Crystal & Symmetry & Theory & States at Fermi level with spin-orbit coupling [per eV per atom] \\
\hline
PdPtZn$_3$ & Cmcm, No. 63 & DFT (r2SCAN) & 0.31 \\
Na$_4$Ce$_3$SnS$_8$ & R$\bar{3}$m, No. 166 & DFT (r2SCAN) & 0.95 \\
PdSn$_4$ & P4/nbm, No. 125 & DFT (r2SCAN) & 0.43 \\
Sr$_6$Bi$_2$NS & Fm$\bar{3}$m, No. 225 & r²SCAN+rVV10 & 0.31 \\
NiTeSe$_2$ & R$\bar{3}$m, No. 166 & DFT (r2SCAN) & 0.53 \\
Ca$_2$Pt$_2$Ge & C2/c, No. 15 & DFT (r2SCAN) & 0.46 \\
Y$_2$AuAl & P4/mmm, No. 123 & DFT (r2SCAN) & 0.47 \\
Ba$_3$RhAu & P2$_1$/m, No. 11 & DFT (r2SCAN) & 0.44 \\